We ran r²SCAN on ordered Hg₀.₇₅Zn₀.₂₅S₀.₅Te₀.₅ (space group P3m1, trigonal) and found that its average volume per atom is 29.0 Å^3/atom.